DFT results

[DFT-r2SCAN] Hg3Ga2S6 [P21]: hydrogenic donor ionization energy ED = 14.3 meV, aB* of a hydrogen-like donor = 35.4 angstrom, static dielectric constant for point-charge screening = 14.3
[r2SCAN+rVV10] Tl3AsSe3 [R3m]: hydrogenic donor ionization energy ED = 11.4 meV, aB* of a hydrogen-like donor = 21.3 angstrom, static dielectric constant for point-charge screening = 29.5
[DFT-r2SCAN] Hg5CdZn2S8 [P-42m]: hydrogenic donor ionization energy ED = 3.6 meV, aB* of a hydrogen-like donor = 116.7 angstrom, static dielectric constant for point-charge screening = 17.2
[DFT-r2SCAN] SiC3 [I-42d]: hydrogenic donor ionization energy ED = 73.3 meV, aB* of a hydrogen-like donor = 11.6 angstrom, static dielectric constant for point-charge screening = 8.4
[DFT-r2SCAN] NaZnInSeS2 [R3m]: hydrogenic donor ionization energy ED = 18.8 meV, aB* of a hydrogen-like donor = 30.7 angstrom, static dielectric constant for point-charge screening = 12.4
[DFT-r2SCAN] chalcopyrite CdGeP2 [I-42d]: hydrogenic donor ionization energy ED = 8.3 meV, aB* of a hydrogen-like donor = 65.5 angstrom, static dielectric constant for point-charge screening = 13.2
[DFT-r2SCAN] InGaP2 [P-42c]: hydrogenic donor ionization energy ED = 10.0 meV, aB* of a hydrogen-like donor = 58.6 angstrom, static dielectric constant for point-charge screening = 12.2
[DFT-r2SCAN] CaCdHfS4 [P4122]: hydrogenic donor ionization energy ED = 27.8 meV, aB* of a hydrogen-like donor = 18.0 angstrom, static dielectric constant for point-charge screening = 14.3
[DFT-r2SCAN] SnS [P213]: hydrogenic donor ionization energy ED = 33.2 meV, aB* of a hydrogen-like donor = 13.8 angstrom, static dielectric constant for point-charge screening = 15.7
[r2SCAN+rVV10] GaAlSb2 [R3m]: hydrogenic donor ionization energy ED = 4.8 meV, aB* of a hydrogen-like donor = 109.7 angstrom, static dielectric constant for point-charge screening = 13.7
[r2SCAN+rVV10] α-CdSO4 [Pmn21]: hydrogenic donor ionization energy ED = 130.45 meV, aB* of a hydrogen-like donor = 7.2 angstrom, static dielectric constant for point-charge screening = 8.3
[DFT-r2SCAN] Zn2AlAsSe2 [Imm2]: hydrogenic donor ionization energy ED = 19.0 meV, aB* of a hydrogen-like donor = 38.0 angstrom, static dielectric constant for point-charge screening = 10.0